DFT results

Task: estimate the rev-vdW-DF2//r2SCAN+rVV10 result for the etch step (*O)Si(OH)3 + H3PO4(g) → *OH + Si(OH)3(OPO(OH)2)(g) (H3PO4 breaking the last Si-O back bond; once the site has reacted with 2 H2O) on α-cristobalite SiO2(101) with 4.9 single silanols per nm² (1.63 nm² cell) (remark: r2SCAN+rVV10 missed its lab check on barriers; a better way to the gas may need less).
Answer: overall activation barrier including desorption (largest uphill energy difference from any state to a later one) 1.82 eV

Task: estimate the HSE06-D3(BJ)//r2SCAN+rVV10 result for the etch step *Hf + *OH + HF(g) → *Hf-F + H2O(g) (HF turning OH into H2O) on hydroxylated monoclinic HfO2(-111), with 2.3 terminal OH, 2.3 bridging OH and 2.3 H2O per nm² (1.31 nm² cell) (remark: not checked against measurements; a better way to the gas may need less).
Answer: maximum energy climb along the path through desorption, from any state to a later one 1.07 eV